First-principles data

At the r²SCAN level, NiZr2Se4 (space group C2/m) shows a states at the Fermi level per eV per atom of its element (Ni 3d) of 0.73, a states at the Fermi level per eV per atom of its element (Zr 4d) of 0.38 and a states at the Fermi level per eV per atom of its element (Se 4p) of 0.081.
According to r²SCAN, Ba₇Sr₂ intermetallic (space group P6̄2m) has a states at the Fermi level per eV per atom of its element (Ba 5d) of 0.90 and a states at the Fermi level per eV per atom of its element (Sr 4d) of 0.57.
At the r²SCAN level, the lanthanum rhodium silver germanide La₃Rh₂Ag₂Ge₄ (space group Immm) shows a states at the Fermi level per eV per atom of its element (La 5d) of 1.00, a states at the Fermi level per eV per atom of its element (La 4f) of 0.094, a states at the Fermi level per eV per atom of its element (Rh 4d) of 0.50, a states at the Fermi level per eV per atom of its element (Ag 4d) of 0.068, a states at the Fermi level per eV per atom of its element (Ge 4s) of 0.034 and a states at the Fermi level per eV per atom of its element (Ge 4p) of 0.34.
According to r²SCAN, PdAu6Al2 (space group C2/m) has a states at the Fermi level per eV per atom of its element (Pd 4d) of 0.24, a states at the Fermi level per eV per atom of its element (Au 5d) of 0.092 and a states at the Fermi level per eV per atom of its element (Al 3p) of 0.36.
According to r²SCAN, LaSc3Au2 (space group Pmc21) has a states at the Fermi level per eV per atom of its element (La 5d) of 1.00, a states at the Fermi level per eV per atom of its element (La 4f) of 0.12, a states at the Fermi level per eV per atom of its element (Sc 3d) of 0.90 and a states at the Fermi level per eV per atom of its element (Au 5d) of 0.072.
At the r2SCAN+rVV10 level, Sr₃Ir intermetallic (space group Cmcm) shows a states at the Fermi level per eV per atom of its element (Sr 4d) of 0.48 and a states at the Fermi level per eV per atom of its element (Ir 5d) of 0.28.
According to r²SCAN, Ti3SnO (space group Cmcm) has a states at the Fermi level per eV per atom of its element (Ti 3d) of 1.02, a states at the Fermi level per eV per atom of its element (Sn 5s) of 0.021, a states at the Fermi level per eV per atom of its element (Sn 5p) of 0.14 and a states at the Fermi level per eV per atom of its element (O 2p) of 0.061.
According to r²SCAN, Sr₂CuAg₂ intermetallic (space group C2/m) has a states at the Fermi level per eV per atom of its element (Sr 4d) of 0.63, a states at the Fermi level per eV per atom of its element (Cu 3d) of 0.061 and a states at the Fermi level per eV per atom of its element (Ag 4d) of 0.031.
According to r²SCAN, CaLa₃Rh₈ intermetallic (space group R3m) has a states at the Fermi level per eV per atom of its element (Ca 3d) of 0.17, a states at the Fermi level per eV per atom of its element (La 5d) of 0.36, a states at the Fermi level per eV per atom of its element (La 4f) of 0.040 and a states at the Fermi level per eV per atom of its element (Rh 4d) of 0.67.
According to r²SCAN, SrCaZn₄ intermetallic (space group F4̄3m) has a states at the Fermi level per eV per atom of its element (Sr 4d) of 0.92, a states at the Fermi level per eV per atom of its element (Ca 3d) of 0.82 and a states at the Fermi level per eV per atom of its element (Zn 3d) of 0.009.
According to r²SCAN, the sodium nickel manganese sulfide Na₃NiMn₃S₈ (space group R3̄m) has a states at the Fermi level per eV per atom of its element (Ni 3d) of 0.34, a states at the Fermi level per eV per atom of its element (Mn 3d) of 0.60 and a states at the Fermi level per eV per atom of its element (S 3p) of 0.40.
According to r²SCAN, the lanthanum platinum arsenide La₃Pt₄As₄ (space group Immm) has a states at the Fermi level per eV per atom of its element (La 5d) of 0.43, a states at the Fermi level per eV per atom of its element (La 4f) of 0.062, a states at the Fermi level per eV per atom of its element (Pt 5d) of 0.26, a states at the Fermi level per eV per atom of its element (As 4s) of 0.033 and a states at the Fermi level per eV per atom of its element (As 4p) of 0.19.